Simulation summary

NaZnAsO4 (space group I-4) was studied in PBEsol (remark: without LO-TO splitting), where its highest optical phonon frequency at Γ equals 808 cm^-1. Within PBEsol, Hf<sub>3</sub>ZrCN<sub>3</sub> (space group Pm-3m) ((110) plane strained biaxially by +0.8%) (remark: without LO-TO splitting) is found to have a highest optical phonon frequency at Γ of 572 cm^-1.